{"formula": "antimony cluster (n = 2) on a bare TiN(111) substrate with an titanium-terminated surface", "case": "lowest form found, unreacted with the surface", "xc": "GGA-PBEsol", "remark": "the same calculation in r2SCAN+rVV10 missed its lab check; the slab's magnetism may be an artefact", "per-atom dissociation energy of the supported cluster into isolated adatoms [eV]": 0.03, "adatom detachment energy (one atom, final state an isolated adatom) [eV]": 0.07, "per-atom atomization energy of the supported cluster, to free atoms and the bare surface [eV]": 5.07}
{"formula": "α-quartz SiO₂", "sg": "P3₂21", "case": "Va_O-P_Si, charge 0, spin 1/2, about C1 symmetry, nucleus: O with 2 Si at 1.61 to 1.64 Å, 1.64 Å from the atom with the most spin, the higher in isotropic coupling's size of 2 such", "xc": "r2SCAN on HSE06 geometries", "remark": "in a test radical the isotropic part was over 25% off the all-electron value", "Fermi contact hyperfine coupling a_iso of ¹⁷O [MHz]": -53.2, "anisotropic part b of the ¹⁷O hyperfine interaction (A∥ = a_iso + 2b) [MHz]": -13.0}